Calculated properties

hybrid DFT (HSE06) run on MnPtCuAl in F-43m finished: calculated band-gap energy = 0.00 eV